First-principles data

## reaction Ru(acac)2(CO)2* → Ru(acac)2(CO)* + CO* on Ru(0001) precovered with 5.0 CH3 per nm², 1.59 nm² cell, acac: acetylacetonate
r2SCAN+rVV10//rev-vdW-DF2 results
remark: the same calculation in rev-vdW-DF2 missed its lab check on clean surfaces' barriers
forward activation barrier from the adsorbed reactant: 0.26 eV
ETS(covered) − ETS(clean), both relative to the gas phase: 1.68 eV

## AlAs in F-43m, under a constant hydrostatic tension of 2 GPa, in shear on (111) along [11-2], other stresses relaxed, stress and strain counted from the hydrostatic state
r²SCAN results
strain enthalpy ΔH at shear strain γ = 1.4%: 0.5 meV per atom
strain enthalpy ΔH at shear strain γ = 3.5%: 3.2 meV per atom
strain enthalpy ΔH at shear strain γ = 7%: 12.2 meV per atom
strain enthalpy ΔH at shear strain γ = 10.5%: 26.5 meV per atom
strain enthalpy ΔH at shear strain γ = 14%: 45.4 meV per atom
strain enthalpy ΔH at shear strain γ = 17.5%: 68.3 meV per atom

## hydrogenated amorphous SiC with 42 atomic percent hydrogen (simulated as Si40C44H60), reaction Si-C + CH3OH → Si-OCH3 + H-C of one molecule with one Si-C bond, for cleavage of one typical Si–C bond of length 1.86 Å, Si center bound to 1 H and 3 C, departing C bound to 4 Si, angles at C of 95°, 104° and 109° to the bond
PBE0-D3(BJ) on r2SCAN+rVV10 geometries results
remark: not checked against measurements; the glass is a bond-switching model
energy of the unreacted molecule adjacent to the bond vs. the isolated molecule and guest-free glass: 0.39 eV

## dissociation of adsorbed CH2CHNCH2 into CH2NCHCH* and H* on Al-terminated Ni2Al3(10-11)
rev-vdW-DF2 results
remark: not checked against measurements
surface reaction energy ΔE, each adsorbate in its own cell: 0.25 eV

## 6L-MoS2, AbA CaC AbA CaC AbA BcB stacked, stacking notation starts at the bottom, capitals mark anions
optB86b-vdW results
remark: not checked against measurements
in-plane lattice parameter a constrained to the monolayer value: 3.161 Å
Δφ (electrostatic potential in vacuum, above minus below): -59.4 mV
vertical electric polarisation P_2D (upwards taken as positive): -0.526 pC/m

## bare (110)-oriented surface of rutile-structured TiO2, surface O atom (bonded to 2 Ti, and to Hf of the adsorbate; level with the adsorbate-free surface's top heavy atom; one of 2 alike) beside reacted Hf(NMe2)4 (split into C6H18HfN3 (on O and Ti) and C2H6N (on Ti)), areal coverage of 0.87 per square nanometer
r2SCAN on r2SCAN+rVV10 geometries results
remark: other products may be lower
O Bader charge (ground state): -1.22 e
q_Bader(O) with the core hole (hole charge included): -0.78 e

## amorphous In-Ga mixed oxide with a molar In-to-Ga ratio of 1:1, Ga atom (bonded to 5 O at 1.81 to 2.09 Å), melt-quench model no. 8, without defects
r2SCAN with semicore states results
remark: such values missed their lab check; a learned potential made the glass
⁷¹Ga QCC (C_Q): -17.0 MHz

## amorphous 1:4:1 indium-gallium-zinc oxide, Ga atom (bonded to 4 O at 1.83 to 1.94 Å), melt-quench model no. 8, without defects
LAK on r2SCAN geometries results
remark: such values missed their lab check; a learned potential made the glass
⁷¹Ga QCC (C_Q): 12.9 MHz

## ordered ZnSe0.25S0.75 in P-43m, substitutional Sb impurity at the S site (Sb_S), chemically ordered alloy
HSE06 results
remark: this charge state isn't settled
distance between Sb and its nearest neighbor S in the +5 charge state: 2.50 Å
off-center displacement of Sb (charge state +5): 1.87 Å
distance between Sb and its nearest neighbor Zn in the +2 charge state: 2.70 Å
off-center displacement of Sb (charge state +2): 0.43 Å
distance between Sb and its nearest neighbor Zn in the +1 charge state: 2.67 Å
off-center displacement of Sb (charge state +1): 0.01 Å

## amorphous In-Ga-Zn oxide (In:Ga:Zn = 2:3:1), 12 Zn atoms, defect-free, quenched sample 7
LAK on r2SCAN geometries results
remark: such values missed their lab check; a learned potential made the glass
mean absolute C_Q(⁶⁷Zn) (all sites): 19.5 MHz
average absolute ⁶⁷Zn NQCC (C_Q) across the 7 sites bonded to 4 O atoms: 18.3 MHz
average absolute ⁶⁷Zn NQCC (C_Q) across the 5 sites bonded to 5 O atoms: 21.1 MHz

## Si2H6(ads) → SiH3SiH2(ads) + H(ads) on Si-terminated IrSi(011), axes b < a < c, at an F precoverage of 5.1 nm⁻², slab cell with a surface area of 1.57 nm²
rev-vdW-DF2 results
remark: not checked against measurements; an adsorbed state may be short-lived; it may split as it lands; a bond is so stretched that an adsorbate may be little more than its pieces
surface reaction energy ΔE, each adsorbate in its own cell: -1.82 eV

## interstitial oxygen near the interface between amorphous Al2O3 and the underlying amorphous SiO2, charge-dependent bonding (+1: 1 Al + 1 O, -2: 3 Al), 0.1 Å within a-SiO2 from interface 2
TASK results
remark: one site in one model; the same calculation in HSE06 missed its lab check
(0/-2) charge transition level above the a-Al2O3 VBM: 0.52 eV

## reaction Ni(tmeda)Cl* → NiCl* + tmeda* on Al-terminated NiAl(100), tmeda: tetramethylethylenediamine
optB88-vdW//rev-vdW-DF2 results
remark: the same calculation in rev-vdW-DF2 missed its lab check; no saddle was found on the path
proposed-path barrier height above the adsorbed initial state: 0.50 eV

## near-interface Si dangling bond (three N neighbours) with an extra F, Si3N4 on GaN(1-100), a-Si3N4 side of interface 2, d = 5.0 Å
r²SCAN results
remark: one site in one model; the site was built around H, so may be tight; a lower structure may be missing; not checked against measurements
energy released on binding a free F atom, with the defect in charge state 0 both before and after: 6.34 eV
binding energy relative to an isolated F atom (positive if bound) with the Fermi level at the valence band maximum of GaN: 3.46 eV
Eb vs. free F atom (EF = Ev + Eg/2 in GaN, > 0 if bound): 4.64 eV
Eb vs. free F atom (EF = Ec of GaN, > 0 if bound): 5.83 eV

## hexagonal La2O3 in P-3m1, Hf on La's site next to N on O's site, charge -2, at a 4-fold site of O, C1 but nearly Cs symmetry, local vibrational mode: the 2nd highest of 2, mainly a stretch of Hf-N
PBEsol at r2SCAN's lattice results
remark: its lab check passed, but had no case like this; may lie within the host's longitudinal optical band
harm. freq.: 550 cm⁻¹

## amorphous Ga-Zn mixed oxide with a molar Ga-to-Zn ratio of 1:2, O vacancy holding one H (charge 0; as H on metal; the missing O was bonded to 3 Ga; nearest metals Ga at 1.7 Å, Ga at 1.9 Å, Ga at 2.3 Å, Zn at 3.4 Å and Zn at 3.7 Å)
HSE06 results
remark: not checked against measurements; a learned potential made the glass; it may ionize in a larger cell
energy of charge state q minus the mean energy of states q−1 and q+1 (q is never stable when positive): 0.67 eV

## sapphire (aluminum(III) oxide), substitutional Si impurity at the Al site neighboring a substitutional Zr impurity at the Al site (Si_Al–Zr_Al), charge +1, spin 1/2, about C1 symmetry, nucleus: Al with 6 O at 1.84 to 1.98 Å, 3.66 Å from the atom with the most spin
HSE06 results
remark: this charge is never the stable one; the isotropic part lacks core polarization
²⁷Al Fermi contact coupling A_iso: 10.8 MHz
b(²⁷Al) = (A∥ − A_iso)/2: 0.74 MHz

## amorphous 1:2:1 indium-gallium-zinc oxide, Ga atom (bonded to 4 O; 3.27 Å from the defect) at interstitial H (charge -1; as a hydroxyl; nearest metals Ga at 2.4 Å, Ga at 2.5 Å, In at 3.1 Å, Ga at 3.3 Å and Ga at 3.3 Å)
r²SCAN results
remark: such values missed their lab check; a learned potential made the glass; metals trap two of the electrons, and in HSE06 such forms are almost never as stable as charge +1; includes a lasting rearrangement of the glass
⁷¹Ga QCC (C_Q): 19.3 MHz
quadrupolar asymmetry: 0.76

## germanium vacancy close to the interface between SiO2 and Si0.5Ge0.5(001) strained to the Si lattice constant, d_int = 9.1 Å in Si0.5Ge0.5 (interface #2), 1NN shell: 2 Ge, 2 Si
HSE06 results
remark: one site in one model
net spin magnetic moment in charge state -3: 1 μ_B
shortest distance between neighboring atoms across the vacancy, Si-Ge, charge state -3: 3.01 Å
maximum Hirshfeld spin moment on a single atom (Si), charge state -3: 0.23 μ_B

## amorphous In-Zn mixed oxide with a molar In-to-Zn ratio of 1:5, O atom (bonded to 1 In and 3 Zn; 3.36 Å from the defect) at interstitial H (charge +1; as a hydroxyl; nearest metals Zn at 2.4 Å, Zn at 2.5 Å, Zn at 2.5 Å, Zn at 2.6 Å and In at 2.7 Å)
r²SCAN results
remark: not checked against measurements; a learned potential made the glass; without the cell's charged background, about 0.2 eV higher per unit of positive charge; with the core hole its sign may differ
initial-state O 1s core-level binding energy shift relative to the O average in the defect-free film: -0.47 eV
O 1s binding energy shift in the initial-state approximation, relative to the same atom without the defect: -0.26 eV

## monoclinic ZrO2(001) fluorinated with 7.5 bridging F/nm², recoil ejection of ZrF from the surface, Zr at z_top − 1.14 Å (z_top = highest atom), ZrF kicked as one unit along the outward normal with its shared ligands, bonded to the surface via 4 Zr-O, 1 Zr-F and 1 F-Zr, A = 1.07 nm², T = 0 K
r2SCAN molecular dynamics results
remark: not checked against measurements; may be off, as the trajectory didn't conserve energy well
estimated outward translational kinetic energy of emitted ZrF2O far from the surface, given a recoil of 12.28 eV: 0.27 eV

## bare Ni(111), ordered monolayer of the alkyne C20H38 (R-C≡CH → RCC* + ½ H2, R = octadecyl), 4.81 molecules per nm², 1 per cell
r2SCAN+rVV10 on rev-vdW-DF2 geometries results
remark: not checked against measurements; uncertain by about 0.2 μB
spin moment of the ferromagnetic slab after coating minus that before: -1.1 μB per molecule

## amorphous In-Ga-Zn oxide (In:Ga:Zn = 4:1:1), O atom (bonded to 2 In and 1 Ga; 2.73 Å from the defect) at interstitial H (charge +1; as a hydroxyl; nearest metals Zn at 2.5 Å, In at 2.6 Å, In at 2.6 Å, In at 3.3 Å and Zn at 3.4 Å)
LAK on r2SCAN geometries results
remark: such values missed their lab check; a learned potential made the glass
¹⁷O quadrupolar coupling constant C_Q: 4.94 MHz

## ZnSe (F-43m) with Na replacing 1.56% of the Zn atoms (3.4×10²⁰ cm⁻³), neutral dopants on a regular lattice, r2SCAN cell of the dopant-free crystal, SOC off
r²SCAN results
remark: not checked against measurements
Fermi velocity relative to that of the undoped band, corrected for supercell zone folding: 0.86
spectral weight of the unfolded band at the Fermi surface: 83 %
projection of the band onto Na atoms at the Fermi surface: 0.2 %
fraction of the band on the replaced host atom prior to doping, at the Fermi surface: 0.3 %